According to GGA-PBE, CaPbTi2O5S [Amm2] (remark: doubtful: the cell and its end members may not have kept one structure) has a Pb2Ti2O5S–Ca2Ti2O5S mixing energy (Amm2 endmembers as reference) of 15.21 meV per atom.